{"formula": "R-3m Bi(0001) on P-4m2 Ga2AsP(100) [zincblende (110)]", "xc": "r²SCAN+rVV10 with HSE06 band edges", "remark": "this method failed a lab check: a barrier's change between two metals on one substrate", "electron injection barrier [eV]": 1.03, "hole injection barrier [eV]": 0.73}
{"formula": "film of spinel ZnCr2O4(111) on hexagonal Sc2O2S(0001)", "xc": "r²SCAN+rVV10 with HSE06 band edges", "valence-band edge of ZnCr2O4 above that of Sc2O2S [eV]": -0.19, "conduction-band edge of ZnCr2O4 above that of Sc2O2S [eV]": 0.82}
{"formula": "film of tetragonal PtS(101) on cubic BP(110)", "xc": "r²SCAN+rVV10 with HSE06 band edges", "valence-band edge of PtS above that of BP [eV]": 0.31, "conduction-band edge of PtS above that of BP [eV]": -0.08}
{"formula": "P4/mmm SrNb4O6(001) on P42/nmc HfO2(001)", "xc": "r²SCAN+rVV10 with HSE06 band edges", "remark": "this method failed a lab check: a barrier's change between two metals on one substrate", "electron injection barrier [eV]": 1.31, "hole injection barrier [eV]": 5.00}
{"formula": "a-Al2Mg2O5/Ge stack", "xc": "dielectric-dependent PBE0", "remark": "a learned potential made the glass; this method failed its lab check", "calculated insulator band gap [eV]": 6.592}
{"formula": "VPd2/β-Ga2O3(001) Schottky contact", "xc": "DFT (r2SCAN)", "interfacial energy σ [J/m^2]": 1.22}
{"formula": "Zr5Si3/Si(001) Schottky contact, with S segregation", "xc": "DFT (r2SCAN)", "interfacial energy σ [J/m^2]": 0.57}
{"formula": "Zn(10-10) contact to single-layer h-BN", "xc": "r²SCAN+rVV10", "VL shift on addition of the two-dimensional layer [eV]": -0.427}
{"formula": "orthorhombic NiSi(001)/tetragonal Zr3GeO8(001) interface", "xc": "r²SCAN+rVV10", "remark": "this method failed a lab check: work of separation", "ideal work of separation (W_sep) [J/m^2]": 1.82}
{"formula": "film of tetragonal CuGaTe2(110) on cubic GaSb(110)", "xc": "hybrid DFT (HSE06)", "valence-band edge of CuGaTe2 above that of GaSb [eV]": -0.31}
{"formula": "film of tetragonal AgInSe2(110) on tetragonal CdGeAs2(110)", "xc": "r²SCAN+rVV10", "remark": "not checked against measurements", "valence-band edge of AgInSe2 above that of CdGeAs2 [eV]": -0.33, "conduction-band edge of AgInSe2 above that of CdGeAs2 [eV]": -0.11}
{"formula": "TiNi/SiGe(001) Schottky contact", "xc": "r²SCAN with HSE06 band edges", "remark": "this method failed its lab check", "electron injection barrier [eV]": 0.49, "hole injection barrier [eV]": 0.55}
{"formula": "amorphous Hf0.7Al0.3O1.85 on monolayer MoS2", "xc": "dielectric-dependent PBE0", "remark": "a learned potential made the glass; this method failed its lab check", "calculated insulator band gap [eV]": 6.376}
{"formula": "orthorhombic BaPd(111)/orthorhombic MoO3(100) contact", "xc": "r²SCAN+rVV10 with HSE06 band edges", "remark": "this method failed a lab check: a barrier's change between two metals on one substrate", "electron injection barrier [eV]": 0.18, "hole injection barrier [eV]": 3.03}
{"formula": "PtGa2/AlSb(001) Schottky contact", "xc": "r²SCAN with HSE06 band edges", "remark": "this method failed a lab check: a barrier's change between two contacts on one III–V crystal; this method failed a lab check: a barrier's change between two nitrides or other such compounds on Si or Ge", "electron injection barrier [eV]": 0.57, "hole injection barrier [eV]": 1.01}
{"formula": "film of tetragonal CuAlS2(110) on tetragonal AlInAs2(100) [zincblende (110)]", "xc": "r²SCAN+rVV10 with HSE06 band edges", "valence-band edge of CuAlS2 above that of AlInAs2 [eV]": -0.25, "conduction-band edge of CuAlS2 above that of AlInAs2 [eV]": 1.49}
{"formula": "Si(001)/Ti5Si3(10-11) heterointerface with Al atoms occupying Si sites", "case": "1.69×10¹⁴ cm⁻²", "xc": "DFT (r2SCAN)", "remark": "another sort of site lies lower; a nearly equal site gives another shift; an idealized interface; this method failed its lab check", "ΔΦBn (doped − undoped) [eV]": 0.39}
{"formula": "cubic SrTl(110)/tetragonal YPO4(110) interface", "xc": "r²SCAN+rVV10", "shortest distance across the interface [Å]": 2.51, "interfacial dipole [eV]": -0.27}
{"formula": "orthorhombic Ti3B4(001)/rhombohedral InSe(0001) contact", "xc": "r²SCAN+rVV10 with HSE06 band edges", "remark": "this method failed a lab check: a barrier's change between two metals on one substrate", "electron injection barrier [eV]": 0.67, "hole injection barrier [eV]": 0.45}
{"formula": "Al3In gate electrode on a-Al2O3", "xc": "r²SCAN with HSE06 band edges", "remark": "a learned potential made the glass; doubtful", "hole injection barrier [eV]": 4.681}
{"formula": "monolayer WSi2N4 on ZrSiTe", "xc": "r²SCAN+rVV10 with HSE06 band edges", "remark": "this method failed a lab check: a barrier's change between two contacts, against spectra", "electron injection barrier [eV]": 1.87, "hole injection barrier [eV]": 0.824}
{"formula": "CoAl on Ga2AsP(110)", "xc": "r²SCAN with HSE06 band edges", "remark": "this method failed a lab check: a barrier's change between two contacts on one III–V crystal; this method failed a lab check: a barrier's change between two nitrides or other such compounds on Si or Ge", "electron injection barrier [eV]": 0.89, "hole injection barrier [eV]": 0.92}
{"formula": "cubic RuSi(100)/anti-Ruddlesden-Popper Ca4P2O(001) interface", "xc": "r²SCAN+rVV10", "ideal work of separation (W_sep) [J/m^2]": 2.57, "shortest distance across the interface [Å]": 2.37, "interfacial dipole [eV]": 1.70}
{"formula": "ferroelectric orthorhombic HfO2(110)/fcc Ag(110) interface", "xc": "r²SCAN+rVV10", "remark": "this method missed its lab check", "film k-value (static, out-of-plane)": 20.9}